{"formula": "TaN", "sg": "P-62m", "case": "interstitial P, most stable site, P takes a site of N and pushes that atom out, P next to 5 N and 5 Ta, host N displaced off the lattice sites", "xc": "r²SCAN", "energy quantum of the softest of the three localised phosphorus vibrations with the host held fixed [meV]": 58, "second-lowest of the three local vibrational mode energies of P (host atoms fixed) [meV]": 63, "highest of the three localised-mode energies of phosphorus (frozen host) [meV]": 65}